{"compound": "H-covered bcc W(110) (7.9 H/nm², random deposition followed by annealing)", "system": "mean over 2 configurations, 114 Å² surface unit cell", "method": "PBEsol+SOC + Boltzmann transport", "remark": "the same calculation in r2SCAN missed its lab check", "diffuse scattering fraction 1 - p (0 for specular scattering)": 0.256, "Δρ·d per surface, thick-film limit, averaged over current directions [μΩ cm nm]": 4.03, "surface-scattering contribution to the resistivity–thickness product per surface, thick-film limit, current along [001] [μΩ cm nm]": 3.54, "surface-scattering contribution to the resistivity–thickness product per surface, thick-film limit, current along [1-10] [μΩ cm nm]": 4.54}
{"compound": "electron-impact fragmentation of SnCl2(CO) gas into the cation SnCl(CO)⁺ and the atomic anion Cl⁻", "method": "ωB97M-V//ωB97X-D3(BJ)", "remark": "not checked against measurements", "thermodynamic threshold energy at 0 K [eV]": 7.20}
{"compound": "C2H6 on the fluorinated (001) surface of monoclinic HfO2 carrying 7.6 bridging F atoms per nm²", "system": "molecular adsorbate, areal density 0.95 nm⁻²", "method": "r2SCAN+rVV10", "remark": "one of several forms of this termination; the surface is metastable, as it has a lower form", "surface deformation energy [eV]": 0.05, "E_def(adsorbate) [eV]": 0.03, "interaction energy (E_int) of the distorted fragments, adsorbate and surface [eV]": -0.48, "adsorption energy contribution from nonlocal vdW correlation [eV]": -0.22}
{"compound": "amorphous mixed oxide of indium, gallium and zinc in the atomic proportions 1:3:2", "system": "O atom (bonded to 1 In and 2 Ga; 2.81 Å from the defect) at interstitial H (charge -1; as a hydroxyl; nearest metals Ga at 2.4 Å, Zn at 2.5 Å, In at 3.1 Å, Ga at 3.4 Å and Zn at 3.7 Å)", "method": "LAK on r2SCAN geometries", "remark": "such values missed their lab check; a learned potential made the glass; it may ionize in a larger cell; metals trap two of the electrons, and in HSE06 such forms are almost never as stable as charge +1", "oxygen-17 quadrupolar coupling C_Q [MHz]": 3.85}